First-principles data

Compound, Case, Functional, Remark, Result
O interstitial in amorphous Ga-Zn-O (Ga:Zn = 1:2), "charge -2, as an oxide ion, with O bonded to Zn at 1.94 Å, Ga at 1.94 Å, Zn at 1.98 Å, Zn at 2.27 Å", r2SCAN meta-GGA, a learned potential made the glass, "highest harmonic wavenumber of the defect's atoms, with the host held 592 cm-1; Bader charge of that O -1.29 e"
"one H₂O impurity, intact or dissociated to a hydroxyl pair, in a-In-Zn-O (In:Zn = 2:1)", "charge 0, as two hydroxyls, with O bonded to In at 2.26 Å, In at 2.27 Å, In at 2.31 Å, and O bonded to Zn at 1.99 Å, In at 2.18 Å, Zn at 2.25 Å", r2SCAN meta-GGA, a learned potential made the glass, "highest harmonic wavenumber of the defect's atoms, with the host held 3438 cm-1; mean Bader charge of that O -1.27 e"